Computed values

Task: estimate the r2SCAN result for Ti3Au2In in P4/mmm, no. 123 (at 4 GPa) (remark: doubtful).
Answer: net moment 0.44 μB/atom

Q: What does r2SCAN give for Ta7Ni in Im-3m (+0.75% biaxial strain in the (110) plane)?
A: The volume is 17.2 Å³/atom.